Formula, Symmetry, Method, Largest principal value of Z*(Hf) [e], Highest principal index of refraction
Hf2Cl7 (hafnium chloride), C2, derived from perturbation theory for the dielectric response (r²SCAN), 8.71, 2.38